DFT results

An In atom (bonded to 6 O at 2.07 to 2.40 Å) in amorphous oxide with a metal composition of In:Ga:Zn = 2:1:1 (pristine structure from quench run 7) was studied in r²SCAN (remark: such values missed their lab check, which had only other elements; a learned potential made the glass), where its ¹¹⁵In C_Q equals -218 MHz and its asymmetry parameter η of the electric field gradient tensor equals 0.64.
The etch step *Nb + *Cl → NbCl(g) (the Nb is an adatom, and takes Cl from the terrace) on Nb(110) with a terrace Cl coverage of 0.8 nm⁻² (1.23 nm² surface cell) was studied in rev-vdW-DF2//r²SCAN+rVV10 (remark: not checked against measurements; its electronic state is in doubt), where its ΔE_r for forming the adsorbed products, before they desorb equals 0.20 eV.